First-principles data

* *NH3 + *I → *NH2 + *HI on Mo(111): RPBE//rev-vdW-DF2 (remark: not checked against measurements) reaction energy relative to isolated adsorbed species, without coadsorbate interactions 1.91 eV
* rearranged form of amorphous HfO2 with F, then modified (O replaced by 2 F: 3.3 per nm²), recoil ejection of HfF from the surface, kick along the outward normal to the group HfF as a whole, which has 1 Hf-O and 5 Hf-F bonds to the surface and whose Hf lies 2.21 Å below the highest atom, 1.19 nm² cell at 0 K, one trajectory after a recoil of 15.31 eV: r²SCAN molecular dynamics (remark: may be off, as the trajectory didn't conserve energy well; a learned potential made the glass) change in potential energy ΔU at t = 140.55 fs 8.21 eV, change in potential energy ΔU at t = 164.54 fs 8.37 eV, change in potential energy ΔU at t = 188.53 fs 7.79 eV, change in potential energy ΔU at t = 209.53 fs 8.48 eV, change in potential energy ΔU at t = 236.53 fs 8.89 eV
* gas-phase dissociative ionization e⁻ + InMe2(tBu) → InMe2⁺ + tBu + 2 e⁻: CCSD(T)//ωB97X-D3(BJ) (remark: not checked against measurements) 0 K thermochemical threshold energy 8.15 eV
* gas-phase dissociative electron attachment e⁻ + NbCl4(OSiMe3) → NbCl3(OSiMe3)⁻ + Cl: ωB97M-V//ωB97X-D3(BJ) (remark: not checked against measurements) 0 K thermochemical threshold energy 1.06 eV
* (111)-oriented TiN with one NH on every N site of the next growth layer, surface N atom (bonded to 3 Ti, and to Al of the adsorbate; level with the adsorbate-free surface's top heavy atom) beside the adsorbed product of the step N-H* + AlMe2(OiPr) → N-AlMe(OiPr)* + CH4, coverage 1.08 per nm²: r²SCAN+rVV10 (remark: an idealized termination; the product may have lower forms) N-Ti bond length (min) 1.96 Å, maximum N–Ti bond length 2.06 Å, N–Al bond length to the adsorbate 1.88 Å
* HF2⁻ attack on the Si-Si bond of Si(OH)3-SiH2BH3⁻ in water (cluster model of B-doped silicon), 3 further explicit waters, etchant at 1 mol/L, associative path: ωB97M-V/C-PCM//B3LYP-D4 (remark: this method missed its lab check; continuum solvation is poor at so high a charge) activation free energy at 25 °C (largest rise from the reactants or any earlier minimum) 121.9 kJ mol⁻¹, lg(k/s⁻¹) per bond from Eyring theory at 25 °C and c(etchant) = 1 mol/L -8.6
* Q³ α-cristobalite SiO2(101) surface (4.9 SiOH nm⁻²), band of the O-H stretch of weakly hydrogen-bonded OH bonded to Si (the higher in wavenumber of 2 such; one mode per cell) at the reacting site after the step O-H* + BCl3 → O-BCl2* + HCl, 1.6 nm² cell: GGA-PBEsol (remark: not checked against measurements; the product may have lower forms) out-of-plane IR intensity per cell 0.6 km/mol
* indium gallium oxide (amorphous, 1 In per 5 Ga), Ga atom (bonded to 5 O at 1.87 to 1.98 Å), defect-free, quenched sample 3: r²SCAN with semicore states (remark: such values missed their lab check; a learned potential made the glass; the sign means little, as η is near 1) ⁷¹Ga QCC (C_Q) 16.3 MHz
* grain-boundary diffusion of Sc along the (11-22)[1-100] symmetric tilt boundary of hcp Ru: GGA-PBEsol (remark: the same calculation in r2SCAN missed its lab check) activation energy for diffusion along [1-100] (including any defect formation energy) 4.43 eV, activation energy for diffusion along [11-2-3] (including any defect formation energy) 3.81 eV, activation energy in the easiest direction minus the bulk value -1.27 eV, activation energy in the easiest direction minus the bulk value, plus the segregation energy -1.82 eV
* GaP [F-43m, #216], H_i at the 30° Ga-core Shockley partial, Burgers vector 1/6⟨112⟩, line along ⟨110⟩, glide plane (111), core structure: glide set, with its core atoms paired along the line, one defect per 15.4 Å of line: r²SCAN (remark: this method missed its lab check in Si; includes the potential of a charged line, which depends on the cell) Eb to the dislocation (q = +1, Eb > 0 attractive) 1.65 eV
* HfSiO4 [I41/amd], Co on Hf's site, charge -1, spin 2, about C2v symmetry, nucleus: Si with 4 O at 1.61 to 1.62 Å, 2.79 Å from the atom with the most spin: DD-PBE0 on HSE06 geometries spin-up minus spin-down electron count in the atom's Voronoi cell 0.000 electrons
* Al(111) with Cu on 1/4 of the lattice sites of the first layer: r²SCAN+rVV10 (remark: the added element's arrangement is assumed) electron work function 4.1 eV
* o-Hf0.5Zr0.5O2 (Pca2₁, polar) with 1.56% of O sites vacant and uncompensated, (111) film at +2% biaxial strain, one quasi-random Hf16Zr16O63 cell, uniform polarization reversal with the polar and spacer layers swapping roles: r²SCAN (remark: not checked against measurements) E_reversed − E_initial (dopants fixed in place) 4.1 meV per formula unit, switched charge density along c divided by two (Ps) 46.4 μC/cm²
* 3R-MoS2 [R3m], Au on Mo's site: r²SCAN+rVV10 with HSE06 band edges zero-phonon line (ZPL) for electron capture at q = 0 0.79 eV, relaxation energy for electron capture in charge state 0 0.05 eV, luminescence band width at 300 K for capture of an electron by the defect with charge 0 0.12 eV
* clean Pd(111), ordered monolayer of the carboxylic acid C7H6O2 (R-COOH → RCOO* + ½ H2, R = phenyl), 3.81 molecules per nm², 2 per cell: r²SCAN+rVV10 on rev-vdW-DF2 geometries (remark: not checked against measurements; r2SCAN+rVV10's magnetism here may be an artefact) grafting energy per molecule from the vapour onto the ungrafted surface (favourable when negative) -0.79 eV, WF of the uncoated surface 5.35 eV
* reaction Ru(EtCp)2* → Ru(cyclo[C(CHCH3)CHCHCHCH])(EtCp)* + H* on Al-terminated RuAl(100) precovered with 22.3 Ru per nm², 1.61 nm² cell: RPBE//rev-vdW-DF2 (remark: the search may have missed a lower arrangement of the layer) energy of the activated complex relative to the reactant in the gas phase -1.86 eV
* cubic CdTe, As_Cd, with the pure elements as reservoirs: r²SCAN+rVV10 with HSE06 band edges (remark: not checked against measurements) formation energy with the Fermi level at midgap 2.23 eV, most stable charge state with the Fermi level at midgap 1 e
* 4H-SiC [P63mc, #186], Cl_C-Be_Si pair, 4H polytype, charge +1, on the C site with 4 Si at 1.89 Å and the Si site with 4 C at 1.89 to 1.90 Å, atom: Cl with 1 Be at 2.25 Å and 3 Si at 2.25 to 2.30 Å, part of the defect: HSE06 ΔSCF on r²SCAN geometries (remark: such values missed their lab check, which had only other elements) Cl 2p core-level shift with respect to Cl_C in the +3 charge state -1.05 eV
* near-interface As dangling bond in Al2O3/In0.5Ga0.5As(110) with two As-Ga back bonds and one As-In back bond, 1.1 Å into the In0.5Ga0.5As from interface 2, the lower (110) face of In0.5Ga0.5As against Al2O3, total charge 0, reaction: As-H + H2O → As-OH + H2: r²SCAN+rVV10 (remark: one path at one site in one model; an end point may not be fully relaxed; the path dips below its start; not checked against measurements) initial-state energy relative to the isolated neutral passivated site and gas-phase H2O -0.48 eV
* SiO2 on Si0.75Ge0.25(001) strained to the silicon lattice, Si dangling bond (backed by two Si and one Ge, a centre of the Pb family) near the interface, 0.9 Å into the Si0.75Ge0.25 from interface 1, total charge 0, reaction: Si-F + H2O → Si-OH + HF: r²SCAN (remark: one path at one site in one model; not checked against measurements) reverse reaction barrier 0.94 eV
* rutile SnO2, Ta_Sn-Al_Sn pair, charge +1, spin 1/2, about Cs symmetry, nucleus: O with 1 Al at 1.93 Å and 2 Sn at 2.10 Å, 2.7 Å from the atom with the most spin, mean of 2 alike: r²SCAN on HSE06 geometries ¹⁷O quadrupole coupling constant 5.04 MHz, spin-up minus spin-down electron count in the atom's Voronoi cell 0.075 electrons
* hydroxylated hexagonal La2O3(0001) (10.0 OH/nm²), O atom (bonded to H and C, and to La of the surface; accepting 2 H bonds from O, donating an H bond to O) of intact adsorbed iPrOH, coverage 0.83 per nm²: r²SCAN ΔSCF on r²SCAN+rVV10 geometries (remark: not checked against measurements; one of several forms of this termination; the surface is metastable, as it has a lower form; a little less sure, as it converged slowly) O 1s CLS relative to the O bonded to H and C in gas-phase isopropanol (iPrOH) -2.67 eV, final-state (screening) part of the O 1s shift (relative to O bonded to H and C in gaseous iPrOH) -1.96 eV
* a free-standing (111) film of 5 cation layers cut from non-polar orthorhombic (Pbcn) Hf0.5Zr0.5O2, indexed on a 4.9 × 5.7 × 5.2 Å cell, Hf and Zr in alternate planes, with 1 HF taken up on each face per 48 Å² cell: r²SCAN+rVV10 (remark: not checked against measurements) E(parent bulk) − E(monoclinic P21/c bulk) 131.9 meV per cation
* amorphous ZrO2 with one added Ge atom, charge +1, Fermi level at mid-gap, mean over cells' lowest sites: HSE06 on r²SCAN geometries (remark: not checked against measurements; a learned potential made the glass; charge or spin leaves the guest in some cells) solution energy relative to an isolated Ge atom -2.42 eV